Computed values

formula, symmetry, system, method, remark, magnetization M [μB/atom], experiment
GaCoO3, Pm-3m, on the lattice of InCoO3, r2SCAN, doubtful, 0.36, -
FeCo4, C2/m, +2% uniaxial strain along [100], optB88-vdW, -, 1.77, unstrained Fe0.2Co0.8 (alloy): saturation moment per atom 1.95 μB
FeGe2, Fmmm, -, rSCAN, -, 0.00, -
EuPt4Sn4, P63/mmc, -, PBE+U, -, 0.77, -
Co2PtPd, Pmmm, +1.5% biaxial strain in the (001) plane, PBEsol, -, 1.10, -
SrMn2BiO6, I4mm, -, r2SCAN, -, 0.70, -
ZrNbMn, Imma, -, PBE, -, 0.09, -
Ti4V4CN7, Amm2, -, PBE, doubtful, 0.11, -
VHI, P63/mmc, at 4 GPa, LDA, -, 1.00, -
FeCo2Pt, Pmm2, +2.4% uniaxial strain along [010], PBEsol, -, 1.57, -
Na3Cr6Ag2O12, P-1, -, r2SCAN, -, 0.74, -
Ca2SbVO6, I4/m, -, PBEsol, -, 0.20, -
GdNiTl4, Cmcm, -, PBE+U, -, 1.22, -
VMoO5, P4/n, -1.2% biaxial strain in the (001) plane, LDA, -, 0.05, -
CaRuO3, Pm-3m, on the lattice of SrRuO3, HSE06, -, 0.40, -
CuCo6Ni5, P3m1, -, PBE, -, 1.06, -
CoPtCu, P3m1, +3% biaxial strain in the (0001) plane, PBE, -, 0.66, -
BaVS3, P63/mmc, +4.5% shear strain between [0001] and [1-100], optB88-vdW, -, 0.14, -
VSnSe4, -, 2D form, HSE06, doubtful, 0.19, -
grattarolaite (Fe3PO7), -, +2.4% biaxial strain in the (0001) plane, PBE, not the ground state, 1.36, -
Mn2ZnHgSb4, P-3m1, -, PBE, not the ground state, 0.63, -
Pb2TiMoO6, Fm-3m, on the lattice of Ba2TiMoO6, r2SCAN, doubtful, 0.20, -
Ba2TiRuO6, P4/mmm, -1% biaxial strain in the (001) plane, WC, doubtful, 0.00, -
Ba2OsAlO6, Fm-3m, -, HSE06, not the ground state, 0.30, -